crystal, symmetry, system, functional, remark, result
Cu2O, Pn-3m, Nb on Cu's site, r²SCAN, this charge state isn't settled, niobium Bader net charge at a total defect charge of +2 1.52 e
hydroxylated (-111)-oriented monoclinic HfO2 surface with 2.3 × 10¹⁴ terminal and 2.3 × 10¹⁴ bridging OH per cm², -, "band of the antisymmetric Hf-O stretch of O bonded to four Hf (one mode per cell) at the reacting site before the step O-H* + O-Hf(OH)3* → (O)2Hf(OH)2* + H2O (earlier: HfCl4 binds at O-H and loses Cl as HCl, then H2O replaces the grafted group's Cl with OH, releasing HCl (three times)), 1.3 nm² cell", r2SCAN+rVV10, "such values missed their lab check in r2SCAN+rVV10; less sure, as it couples to atoms that were held", band position (harmonic approximation) 533 1/cm; harmonic wavenumber with deuterium substituted for hydrogen 526 1/cm
gaseous AlMeI2, -, name: diiodo(methyl)aluminium, binary-encounter-Bethe (BEB) theory on G0W0 levels//ωB97X-D3(BJ), not checked against measurements, "σ_ion (total, electron impact, 70 eV) 16.9 Å²; σ_ion (total, electron impact, 100 eV) 15.5 Å²; σ_ion (total, electron impact, 200 eV) 11.3 Å²; σ_ion (total, electron impact, 500 eV) 6.17 Å²; σ_ion (total, electron impact, 1000 eV) 3.64 Å²"
clean C54-TiSi2(001), -, "Mo atom (bonded to 5 Cl, and to 2 Si and 2 Ti of the surface) of intact adsorbed MoCl5, coverage 0.64 per nm²", RPBE ΔSCF on r2SCAN+rVV10 geometries, "not checked against measurements; the thin slab distorts; the surface is metastable, as it has a lower form; at best metastable, as a reacted form is lower; about the mean of a spin-split line; less sure for a transition metal in a compound", Mo 3d5/2 core-level shift vs. Mo bonded to 6 C in gaseous molybdenum hexacarbonyl (adsorbate-free surface work function added) -2.95 eV
Pca2_1 ZrO2 (111) slab in vacuum (6 cation layers), -, "polar axis c, with 1 × (OH⁻ added on the positive face and H⁺ added on the negative face), doped with 2 Y for Zr and 1 O vacancy per 46 Å² cell, dopants in the middle layers", r2SCAN+rVV10, not checked against measurements, "mean change on doping in the bond vectors of cation layer 1, counted from the polarization's positive face 0.03 Å; mean change on doping in the bond vectors of cation layer 2, counted from the polarization's positive face 0.14 Å; mean change on doping in the bond vectors of cation layer 3, counted from the polarization's positive face 0.62 Å; mean change on doping in the bond vectors of cation layer 4, counted from the polarization's positive face 0.49 Å; mean change on doping in the bond vectors of cation layer 5, counted from the polarization's positive face 0.24 Å; mean change on doping in the bond vectors of cation layer 6, counted from the polarization's positive face 0.11 Å"
wurtzite zinc monoxide, -, "Te_O defect, charge +1, spin 1/2, about C1 symmetry, nucleus: Zn with 3 O at 1.94 to 1.95 Å and 1 Te at 2.64 Å, 2.64 Å from the atom with the most spin", DD-PBE0 on HSE06 geometries, -, zinc-67 nuclear quadrupole coupling constant (NQCC) 37.0 MHz; site spin magnetisation (Voronoi-cell integration) 0.063 electrons
(0001) face of β-Si3N4 bearing 6.0 NH2 and 6.0 NH per 100 Å², -, "reaction N-SiH(NMe2)2* + NH2 → N-SiH(NMe2)(NMeCH2)* + NH3 (hydrogen abstraction by a radical; following N-H* + SiH(NMe2)3 → N-SiH(NMe2)2* + HNMe2; the grafted Si is bonded to one NH of the surface), 1.50 nm² cell", HSE06-D3(BJ)//r2SCAN+rVV10 with a ωB97M-V cluster correction, not checked against measurements, E(separated products) − E(separated reactants) -0.75 eV; E(adsorbed products before desorption) − E(separated reactants) -0.92 eV; volatile by-product desorption energy 0.17 eV
α-gallium mononitride, -, "B_Ga-Sc_Ga, charge +1, spin 1/2, about Cs symmetry, nucleus: N with 4 Ga at 1.93 to 1.96 Å, 2.98 Å from the atom with the most spin, mean of 2 alike", PBEsol on HSE06 geometries, -, isotropic hyperfine parameter A_iso of ¹⁴N 2.56 MHz; ¹⁴N anisotropic hyperfine constant b (A∥ = a + 2b) 3.28 MHz; ¹⁴N nuclear quadrupole coupling constant 0.26 MHz; site spin magnetisation (Voronoi-cell integration) 0.061 electrons